{"formula": "Ba2SrFeO6", "sg": "I4/m", "case": "(1 0 0) surface, d_slab = 5.9 Å", "xc": "r²SCAN", "E_vac − E_CBM [eV]": 3.31}